DFT results

Within DFT-HSE06, CuPt-ordered GaInSb2 is found to have a calculated E_g^dir of 0.16 eV and a calculated energy gap including spin-orbit interaction of 0.00 eV. Experimentally, Ga0.5In0.5Sb (alloy, F-43m) has a band gap of 0.34 eV.

Within DFT-r2SCAN, AlCs2F6Tl [Fm-3m, cubic] is found to have a density-of-states mass of conduction electrons of 6.1 mₑ, an effective conduction band density of states (300 K) of 3.8e+20 cm⁻³, an energy distance from the lowest conduction band to the next of 0.03 eV, an effective mass (holes) of 4.7 mₑ, a valence-band density-of-states effective mass of 15 mₑ and an effective density of states at the valence band edge at room temperature of 1.5e+21 cm⁻³.

Within DFT-r2SCAN, Ta5V5Ge6 [Amm2] is found to have a ΔE_f of -0.43 eV/atom.

LaRh2Sn [R-3m] was studied in DFT-r2SCAN, where its imaginary dielectric function ε_2 (interband only) at 0.5 eV equals 61, its imaginary dielectric function ε_2 (interband only) at 0.75 eV equals 31, its imaginary dielectric function ε_2 (interband only) at 1 eV equals 26, its imaginary dielectric function ε_2 (interband only) at 1.25 eV equals 20, its imaginary dielectric function ε_2 (interband only) at 1.5 eV equals 16 and its imaginary dielectric function ε_2 (interband only) at 2 eV equals 21.

Within DFT-r2SCAN, CSi2V4 [Pbam, orthorhombic] is found to have an unscreened Drude plasma energy of 3.06 eV, a minimum principal-axis bare plasma energy ħω_p,min of 2.41 eV, an energy of the lowest plasmon mode of 20.76 eV, a total solar absorptance of an opaque surface of 45 %, a T_vis of a 10 nm film of 19 % and a spectral width of the hyperbolic regime of 0.00 eV.

CInMnSc2 [P4/mmm, tetragonal] was studied in DFT-r2SCAN, where its avg. Im ε_inter for λ from 800 to 2500 nm equals 18.

Within r2SCAN+rVV10, FrPaS3 [Pm-3m, cubic] is found to have a ΔE_f of -1.81 eV/atom.

Ca2Au9Bi [R-3m] was studied in DFT-r2SCAN, where its calcium 3d density of states at the Fermi energy per eV per calcium atom equals 0.21, its gold 5d density of states at the Fermi energy per eV per gold atom equals 0.058, its bismuth 6s density of states at the Fermi energy per eV per bismuth atom equals 0.013 and its bismuth 6p density of states at the Fermi energy per eV per bismuth atom equals 0.60.

Ag2GaSSe2 [Cc, monoclinic] was studied in DFT-r2SCAN, where its 4d orbital population per Ag atom (occupied states) equals 9.7, its Ag 4d-band center vs. E_F (occupied states) equals -3.52 eV, its 4s orbital population per Ga atom (occupied states) equals 1.0, its Ga 4s-band center vs. E_F (occupied states) equals -7.55 eV, its 4p orbital population per Ga atom (occupied states) equals 1.7 and its 4p orbital population per Se atom (occupied states) equals 4.6.

C32H30O8S2 [P-1, triclinic] was studied in r2SCAN+rVV10, where its density-of-states mass of conduction electrons equals 5.1 mₑ, its effective conduction band density of states (300 K) equals 2.9e+20 cm⁻³, its energy distance from the lowest conduction band to the next equals 1.54 eV, its effective mass (holes) equals 6.3 mₑ, its valence-band density-of-states effective mass equals 6.3 mₑ and its effective density of states at the valence band edge at room temperature equals 4e+20 cm⁻³.

AlF6SrTl [Imma, orthorhombic] was studied in DFT-r2SCAN, where its effective hole mass along the crystallographic c axis equals 2.0 mₑ, its hole effective mass along [010] equals 8.5 mₑ and its effective mass of holes in the a direction equals 9.1 mₑ.

Within DFT-r2SCAN, Rh7Pt3 [C2/m] is found to have a spectral width of the hyperbolic regime of 0.00 eV and an avg. Im ε_inter for λ from 800 to 2500 nm of 58.

Within r2SCAN shifted to the HSE06 gap, AgH3K2 [Cmce, orthorhombic] is found to have a direct optical absorption onset E_onset at 1 μm⁻¹ of 3.96 eV, a calculated offset of the absorption onset above the band gap of 0.18 eV, a direct optical absorption onset E_onset at 10 μm⁻¹ of 4.22 eV, an α_direct at λ = 589 nm of 0.00 per μm and a theoretical maximum power conversion efficiency of a 0.5 μm thick solar cell from direct absorption of 0.0 %.

Sr2RhAu [P21/m] was studied in DFT-r2SCAN, where its ρλ along the worst axis equals 108 ×10⁻¹⁶ Ω m².

Within r2SCAN+rVV10, Na2RbTe2 [P2_1/m, monoclinic] is found to have a V/N of 35.9 Å3/atom.

B2Fe5GaTa2 [P4/mbm, tetragonal] was studied in DFT-r2SCAN, where its principal component of the electric field gradient at the tantalum site equals 15.3 ×10²¹ V/m², its η_Q(Ta) equals 0.08, its magnitude of the Ta quadrupole coupling constant equals 1172 MHz, its highest-frequency Ta NQR line equals 251 MHz, its principal component of the electric field gradient at the gallium site equals 1.66 ×10²¹ V/m² and its η_Q(Ga) equals 0.49.

FrPd2F5 [Imma] was studied in DFT-r2SCAN, where its V/N equals 17.7 Å3/atom.

C8H12FNO4S [P-1] was studied in r2SCAN+rVV10, where its principal component of the electric field gradient at the nitrogen site equals -8.34 ×10²¹ V/m², its η_Q(N) equals 0.05, its magnitude of the N quadrupole coupling constant equals 4.12 MHz, its highest-frequency N NQR line equals 3.15 MHz, its principal component of the electric field gradient at the sulfur site equals 12.3 ×10²¹ V/m² and its η_Q(S) equals 0.22.

AlAuMn [P4/mmm, tetragonal] was studied in DFT-r2SCAN, where its ρλ along the worst axis equals 16.4 ×10⁻¹⁶ Ω m² and its spin polarization of the current equals 41 %.

Ca4Cu3Al [Pmm2] was studied in DFT-r2SCAN, where its principal component of the electric field gradient at the aluminum site equals 1.64 ×10²¹ V/m², its η_Q(Al) equals 0.43, its magnitude of the Al quadrupole coupling constant equals 5.80 MHz and its highest-frequency Al NQR line equals 1.68 MHz.

Within r2SCAN + SOC, Ba3CaTi2O8 [P-3m1] is found to have a spin splitting of the valence band of 0.00 meV, a spin-splitting parameter α of the valence band of 0.00 eV Å, an energy separation of the spin-split conduction bands of 0.00 meV and a k-linear conduction-band spin-splitting coefficient of 0.00 eV Å.

Within DFT-r2SCAN, Ge4PtRh2 [C2/m, monoclinic] is found to have a reflectance at a wavelength of 450 nm of 48 %, a reflectance at a wavelength of 550 nm of 50 %, a reflectance at a wavelength of 633 nm of 52 % and a reflectance at a wavelength of 650 nm of 52 %.

Within DFT-r2SCAN, BaGa2Pd2Sr [P-3m1, trigonal] is found to have a principal component of the electric field gradient at the gallium site of 10.7 ×10²¹ V/m², a η_Q(Ga) of 0.00, a magnitude of the Ga quadrupole coupling constant of 44.2 MHz and a highest-frequency Ga NQR line of 22.1 MHz.

Within r2SCAN+rVV10, Fr2PuCl6 [P-3m1] is found to have a CBM effective mass of 39.00 mₑ.